First-principles data

Crystal  Space group  Functional  Result
CeNi2P2  I4/mmm  r2SCAN meta-GGA  average atomic basin volume of cerium from Bader analysis 18.3 Å^3; average atomic basin volume of nickel from Bader analysis 11.3 Å^3; average atomic basin volume of phosphorus from Bader analysis 16.4 Å^3
AgBrCl2  R-3m  r2SCAN+rVV10  average atomic basin volume of silver from Bader analysis 19.0 Å^3; average atomic basin volume of bromine from Bader analysis 34.3 Å^3; average atomic basin volume of chlorine from Bader analysis 26.4 Å^3
monoclinic Ca$_2$NiPoO$_6$  P2$_1$/c  r2SCAN+U  average atomic basin volume of calcium from Bader analysis 11.5 Å^3; average atomic basin volume of nickel from Bader analysis 8.8 Å^3; average atomic basin volume of polonium from Bader analysis 11.6 Å^3; average atomic basin volume of oxygen from Bader analysis 13.3 Å^3
trigonal RbSrSbCl$_6$  P312  r2SCAN+rVV10  average atomic basin volume of rubidium from Bader analysis 29.1 Å^3; average atomic basin volume of strontium from Bader analysis 19.0 Å^3; average atomic basin volume of antimony from Bader analysis 18.6 Å^3; average atomic basin volume of chlorine from Bader analysis 37.2 Å^3
triclinic PdAuAl  P$\bar{1}$  r2SCAN meta-GGA  average atomic basin volume of palladium from Bader analysis 18.9 Å^3; average atomic basin volume of gold from Bader analysis 21.1 Å^3; average atomic basin volume of aluminum from Bader analysis 6.5 Å^3
rhombohedral Ca$_4$Pt$_2$AgAu  R$\bar{3}$m  r2SCAN meta-GGA  average atomic basin volume of calcium from Bader analysis 13.3 Å^3; average atomic basin volume of platinum from Bader analysis 33.4 Å^3; average atomic basin volume of silver from Bader analysis 27.4 Å^3; average atomic basin volume of gold from Bader analysis 30.7 Å^3
Sr2Pd12Cu5  R-3m  r2SCAN meta-GGA  average atomic basin volume of strontium from Bader analysis 17.6 Å^3; average atomic basin volume of palladium from Bader analysis 17.8 Å^3; average atomic basin volume of copper from Bader analysis 12.1 Å^3
orthorhombic Ca$_3$Pt$_2$Ge$_3$  Cmcm  r2SCAN meta-GGA  average atomic basin volume of calcium from Bader analysis 13.8 Å^3; average atomic basin volume of platinum from Bader analysis 27.6 Å^3; average atomic basin volume of germanium from Bader analysis 24.0 Å^3
LaPt3Zn2  P6/mmm  r2SCAN meta-GGA  average atomic basin volume of lanthanum from Bader analysis 21.1 Å^3; average atomic basin volume of platinum from Bader analysis 21.1 Å^3; average atomic basin volume of zinc from Bader analysis 11.7 Å^3
cubic CrMnFeSb  F$\bar{4}$3m  r2SCAN meta-GGA  average atomic basin volume of chromium from Bader analysis 12.2 Å^3; average atomic basin volume of manganese from Bader analysis 12.5 Å^3; average atomic basin volume of iron from Bader analysis 13.2 Å^3; average atomic basin volume of antimony from Bader analysis 20.9 Å^3
HoMoO6Sr2  P21/c, no. 14  r2SCAN+U  average atomic basin volume of strontium from Bader analysis 16.4 Å^3; average atomic basin volume of holmium from Bader analysis 12.6 Å^3; average atomic basin volume of molybdenum from Bader analysis 9.2 Å^3; average atomic basin volume of oxygen from Bader analysis 13.9 Å^3
orthorhombic W$_5$Mn  Cmmm  r2SCAN meta-GGA  average atomic basin volume of tungsten from Bader analysis 16.2 Å^3; average atomic basin volume of manganese from Bader analysis 11.5 Å^3
tetragonal Cu$_2$Sn  P4/nmm  r2SCAN meta-GGA  average atomic basin volume of copper from Bader analysis 13.2 Å^3; average atomic basin volume of tin from Bader analysis 20.6 Å^3
rhombohedral BaAu$_6$Ge$_3$  R3  r2SCAN meta-GGA  average atomic basin volume of barium from Bader analysis 24.8 Å^3; average atomic basin volume of gold from Bader analysis 24.2 Å^3; average atomic basin volume of germanium from Bader analysis 17.2 Å^3
orthorhombic Ca$_6$GaGe$_2$  Immm  r2SCAN meta-GGA  average atomic basin volume of calcium from Bader analysis 18.2 Å^3; average atomic basin volume of gallium from Bader analysis 58.0 Å^3; average atomic basin volume of germanium from Bader analysis 42.8 Å^3
orthorhombic FeTaSe$_3$  Cmc2$_1$  r2SCAN+rVV10  average atomic basin volume of iron from Bader analysis 12.8 Å^3; average atomic basin volume of tantalum from Bader analysis 13.6 Å^3; average atomic basin volume of selenium from Bader analysis 27.3 Å^3
orthorhombic Na$_2$NiSe$_2$  Cmc2$_1$  r2SCAN meta-GGA  average atomic basin volume of sodium from Bader analysis 9.9 Å^3; average atomic basin volume of nickel from Bader analysis 17.0 Å^3; average atomic basin volume of selenium from Bader analysis 34.6 Å^3
tetragonal LaNiPtGa$_2$  P4/nmm  r2SCAN meta-GGA  average atomic basin volume of lanthanum from Bader analysis 21.0 Å^3; average atomic basin volume of nickel from Bader analysis 16.7 Å^3; average atomic basin volume of platinum from Bader analysis 21.9 Å^3; average atomic basin volume of gallium from Bader analysis 15.6 Å^3
Y2CSe  R3m  r2SCAN meta-GGA  average atomic basin volume of yttrium from Bader analysis 14.9 Å^3; average atomic basin volume of carbon from Bader analysis 21.2 Å^3; average atomic basin volume of selenium from Bader analysis 30.1 Å^3
trigonal NaLiSnF$_6$  P$\bar{3}$1c  r2SCAN meta-GGA  average atomic basin volume of sodium from Bader analysis 8.4 Å^3; average atomic basin volume of lithium from Bader analysis 2.9 Å^3; average atomic basin volume of tin from Bader analysis 9.3 Å^3; average atomic basin volume of fluorine from Bader analysis 15.9 Å^3
trigonal PaSeSBr  P3m1  r2SCAN+rVV10  average atomic basin volume of protactinium from Bader analysis 19.6 Å^3; average atomic basin volume of selenium from Bader analysis 34.0 Å^3; average atomic basin volume of sulfur from Bader analysis 24.3 Å^3; average atomic basin volume of bromine from Bader analysis 38.1 Å^3
hexagonal Y$_5$Sc$_4$  P6$_3$/mcm  r2SCAN meta-GGA  average atomic basin volume of yttrium from Bader analysis 26.3 Å^3; average atomic basin volume of scandium from Bader analysis 32.7 Å^3
hexagonal YbIr$_3$B$_2$  P6/mmm  r2SCAN meta-GGA  average atomic basin volume of ytterbium from Bader analysis 14.1 Å^3; average atomic basin volume of iridium from Bader analysis 17.4 Å^3; average atomic basin volume of boron from Bader analysis 6.6 Å^3
orthorhombic Au$_6$SnSb$_2$  Fdd2  r2SCAN meta-GGA  average atomic basin volume of gold from Bader analysis 22.3 Å^3; average atomic basin volume of tin from Bader analysis 19.2 Å^3; average atomic basin volume of antimony from Bader analysis 22.0 Å^3